Calculations on the (111) surface of Ge11RuSi12O48 [C2] (another cut) with r2SCAN meta-GGA (remark: may be polar) yield a surface formation energy of 0.96 J/m2. Calculations on a (100)-oriented surface of LiHf<sub>2</sub>S<sub>4</sub> [Fd-3m] with r²SCAN+rVV10 yield a surface formation energy of 0.81 J/m2. Calculations on a (101)-oriented surface of LiLuF<sub>4</sub> [I4<sub>1</sub>/a] with r2SCAN meta-GGA yield a surface formation energy of 0.72 J/m2. Calculations on a (0001)-oriented surface of CoGaAs [R-3m] (spin-restricted) with DFT (PBEsol) yield a surface formation energy of 0.66 J/m2.